First-principles data

RPBE//r2SCAN+rVV10 predicts that the reaction GeCl2(g) + H* → GeHCl2* (insertion in a surface bond) at a surface Ge atom on Ge(111):H (1.25 nm² slab cell) (remark: not checked against measurements) has a forward reaction barrier from the adsorbed state of 1.16 eV, a transition-state energy relative to the separated reactants of 1.19 eV, an activation energy for the back reaction of 1.42 eV and an energetic span of the reaction path (largest rise from any state to a later one) of 1.19 eV.
HSE06-D3(BJ)//r2SCAN+rVV10 with a ωB97M-V cluster correction predicts that the reaction O-InMe2* + glycol → O-InMe(OCH2CH2OH)* + CH4 (co-reactant's ligand exchange; following O-H* + InMe3 → O-InMe2* + CH4; the grafted In is bonded to one O and one OH of the surface) on α-cristobalite SiO2(101) with a single-silanol surface concentration of 4.9 × 10¹⁴ cm⁻² (periodic cell with a 1.63 nm² cross section) (remark: r2SCAN+rVV10 missed its lab check on barriers) has a barrier height ΔE‡ referenced to the adsorbed reactant state of 1.28 eV, a transition-state energy relative to the separated reactants of 0.16 eV and a reverse barrier from the adsorbed products of 1.24 eV.
RPBE//r2SCAN+rVV10 predicts that the etch step (*Si)SiCl3 → *SiCl + SiCl2(g) (SiCl2 leaving; once the site has reacted with 2 HCl) on Cl/Si0.5Ge0.5(100)-(2×1) at a coverage of one Cl on each dimer atom (at the Si initially bonded to Cl at 2.04, 2.04 and 2.04 Å and to Si at 2.38 Å, breaking its 2.04 Å and 2.38 Å bonds, 1.22 nm² cell) (remark: r2SCAN+rVV10 missed its lab check on barriers; includes the strain of a crowded layer; one random arrangement of the alloy) has a kinetic barrier of 1.36 eV.
r2SCAN+rVV10 predicts that the reaction SbH3(g) → SbH2* + H* (dissociative adsorption) at two top atoms that face each other across a trough (bare Si and bare Si) on otherwise H-passivated Si(110) surface (1.25 nm² slab cell) (remark: this method missed its lab check on barriers; no saddle was found) has an Ea (relative to the path's starting point) of 0.00 eV.
r2SCAN+rVV10 predicts that the etch step (*N)2(*NH)SiF + HCl(g) → (*N)2SiClF···*NH2 (HCl adding across the Si-N back bond (to *NH)) on a-Si3N4 with 4.3 NH2/nm² and 4.3 NH/nm² (Si site, starting neighbours F 1.61 Å, N 1.70 Å, N 1.78 Å, N 1.82 Å, 1.16 nm² surface cell) (remark: this method missed its lab check on barriers; a barrierless path may exist; a higher saddle may lie on the way; a proton is already shared or passed in the adsorbed state; its edge-sharing tetrahedra may be unusually reactive; one patch of a glass that a learned potential made; one site of one small amorphous model; other bonds change too; the surface is metastable, as it has a lower form) has a ΔE‡ relative to the adsorbed reactants of 1.34 eV.